{"formula": "Sb3GaSe4Te2", "case": "sheet", "xc": "GGA-PBEsol", "remark": "doubtful", "EA [eV]": 4.74}
{"formula": "zinc-blende gallium(III) antimonide", "xc": "PBEsol+D3", "remark": "doubtful: the gap is so narrow that the bands may be crossed or inverted", "calculated electronic band gap [eV]": 0.11, "lab value": "band gap = 0.73 eV (zinc blende, 300 K, direct)"}
{"formula": "monoclinic CaBe₂P₂", "sg": "No. 12", "xc": "PBE+D3", "volume per atom [Å³/atom]": 15.6}
{"formula": "triclinic MgZn₃Ge₂Si₂N₈", "sg": "No. 1", "xc": "LDA", "energy of mixing ΔE_mix (reference states: Zn₂GeSiN₄ and Mg₂GeSiN₄, both in space group P21) [meV/atom]": -2.198}
{"formula": "orthorhombic BC₂N", "sg": "No. 25", "case": "Al atom occupying a B lattice site (Al_B), on 1 of 8 sublattice sites", "xc": "HSE06@PBE", "calculated largest energy gap near the Fermi level [eV]": 2.321, "calculated E_LUMO − E_HOMO [eV]": 2.321, "lab value": "undoped BC2N (phase not stated): band gap = 2.0 eV"}
{"formula": "NaNO2", "sg": "Imm2", "case": "neutral N vacancy, 32-atom cell, from the pure elements", "xc": "GGA-PBE", "E_f [eV]": 1.46}
{"formula": "rhombohedral Pb₅S₄Se", "sg": "No. 166", "case": "(11-20) surface plane, 8.4 Å thick film", "xc": "GGA-PBEsol", "average nearest-neighbour interatomic distance [Å]": 2.740, "geometric slab thickness excluding atomic radii [Å]": 6.330, "shortest nearest-neighbor distance [Å]": 2.720}
{"formula": "TaWSe2Te2", "sg": "P3m1", "case": "As substituting for Te (next to 3 Ta), 1 in 8", "xc": "LDA", "DOS near EF (about ±0.4 eV) [states/eV per atom]": 0.444}
{"formula": "monoclinic SnGeSb₂Te₅", "sg": "No. 8", "case": "(0 1 0) surface plane, 9.3 Å thick film", "xc": "vdW-DF-cx", "remark": "doubtful: it includes the strain energy of another functional's geometry", "surface energy per unit area [J m⁻²]": 0.37}
{"formula": "orthorhombic Ca₂Cu", "sg": "No. 62", "case": "(0 1 0) surface plane, 8.3 Å thick film", "xc": "PET-OMat-S (machine-learned potential)", "surface energy per unit area [J m⁻²]": 0.58}
{"formula": "orthorhombic Li₂PdO₂", "sg": "No. 71", "case": "(0 1 0) surface plane, 7.6 Å thick film", "xc": "r²SCAN", "EA [eV]": 2.88}
{"formula": "BiF5", "sg": "I4/m", "case": "Mo substituting for Bi, 1 in 4", "xc": "GGA-PBE", "net μ_spin per cell [μ_B]": 0.926, "largest local magnetic moment (spin contribution) [μ_B]": 0.304}
{"formula": "KAgSb2S4", "sg": "C2", "case": "(100) surface, 17.1 Å film", "xc": "r2SCANh", "EA [eV]": 3.45}
{"formula": "trigonal SnGe₂S₃Se₃", "sg": "No. 157", "xc": "PBE+D3(BJ)", "remark": "doubtful", "orientationally averaged electronic relative permittivity εr,∞": 12.03, "direction-averaged n(0)": 3.468}
{"formula": "HfTiVN3", "sg": "P-3m1", "xc": "LDA", "DOS near EF (about ±0.4 eV) [states/eV per atom]": 0.537}
{"formula": "cubic Si₈Ge₇C", "sg": "No. 216", "xc": "GFN1-xTB (tight binding)", "volume per atom [Å³/atom]": 21.3}
{"formula": "Pt₂GeSi", "case": "(001) slab, about 11 Å thick, orientation given in the ordered crystal's axes, with lead in place of the outermost silicon", "xc": "GGA-PBEsol", "average nearest-neighbour interatomic distance [Å]": 2.469, "distance between the outermost atomic planes [Å]": 10.47, "dNN between a substituted site and the rest of the film [Å]": 2.831}
{"formula": "rhombohedral ZrSeTe", "sg": "No. 160", "case": "two-dimensional crystal, 1L", "xc": "PBE+D3(BJ)", "remark": "doubtful", "VBM depth below vacuum [eV]": 5.45}
{"formula": "L21 Co₂MnSi", "case": "(1 1 0) surface plane, 3.9 Å thick film", "xc": "GGA-PBE", "DOS near EF (about ±0.2 eV) [states/eV per atom]": 0.884, "spin polarization P close to the Fermi level [%]": 9.93, "largest local magnetic moment (spin contribution) [μ_B]": 3.218}
{"formula": "WMoSe4", "sg": "P-6m2", "case": "V substituting for Mo, under -1.2% of biaxial strain in the (0001) plane, 1 in 4", "xc": "LDA", "remark": "doubtful: it includes the strain energy of another functional's geometry", "energy of substitution [eV]": 0.13}
{"formula": "In2AlN3", "case": "(100) film, about 10 Å thick (on the ordered crystal's own axes)", "xc": "HSE06@PBE", "calculated electronic band gap [eV]": 1.79}
{"formula": "tetragonal LaSi₂TaO₈", "sg": "No. 119", "xc": "GGA-PBEsol", "K0 [GPa]": 189}
{"formula": "CdZnS2", "sg": "P3m1", "xc": "GGA-PBEsol", "calculated electronic band gap [eV]": 1.25}
{"formula": "tetragonal Sr₂TiTaO₆", "sg": "No. 123", "case": "neutral O vacancy defect (Vac_O) (next to 1 Ta and 1 Ti), relative to the pure elements, supercell of 30 atoms", "xc": "r²SCAN", "E_f [eV]": 6.81}
{"formula": "TiVSi4", "sg": "F222", "xc": "SevenNet-0 (machine-learned potential)", "E_f [eV/atom]": -0.53}
{"formula": "KMgH3", "sg": "Pm-3m", "case": "Ba substituting for K, 1 in 8", "xc": "GGA-PBEsol", "calculated largest energy gap near the Fermi level [eV]": 2.297, "calculated E_LUMO − E_HOMO [eV]": 0.000}
{"formula": "Ga2SbBi", "sg": "I-42d", "case": "(110) surface, 8.9 Å film", "xc": "GGA-PBE", "average nearest-neighbour interatomic distance [Å]": 2.707, "geometric slab thickness excluding atomic radii [Å]": 7.325, "shortest nearest-neighbor distance [Å]": 2.679}
{"formula": "CuAlTe2", "sg": "I-42d", "case": "Hg substituting for Al, 1 in 8", "xc": "GGA-PBE", "cell length a [Å]": 6.097, "cell length c [Å]": 12.26, "mean dopant-site bond length (CN = 4) [Å]": 2.833, "change in cell volume per atom [%]": 1.137}
{"formula": "trigonal CdZn₅O₆", "sg": "No. 156", "case": "Fe atom occupying a Zn lattice site (Fe_Zn) (site 2 of 5), on 1 of 20 sublattice sites", "xc": "HSE06", "remark": "doubtful: the moment doesn't fit the electron count, so bands are partly filled on this k-mesh", "calculated largest energy gap near the Fermi level [eV]": 1.401, "calculated E_LUMO − E_HOMO [eV]": 0.000, "net μ_spin per cell [μ_B]": 4.5, "largest local magnetic moment (spin contribution) [μ_B]": 3.660}
{"formula": "hexagonal boron nitride (BN)", "sg": "No. 187", "case": "two-dimensional crystal, 2 monolayers", "xc": "PW91", "remark": "doubtful", "VBM depth below vacuum [eV]": 5.91}
{"formula": "tellurium(IV) oxide (TeO₂)", "case": "(001) slab, around 9 angstroms thick, outermost tellurium swapped out for silicon", "xc": "GGA-PBE", "VBM depth below vacuum [eV]": 6.63}
{"formula": "cubic perovskite caesium calcium fluoride", "xc": "SevenNet-l3i5 (machine-learned potential)", "volume per atom [Å³/atom]": 19.2}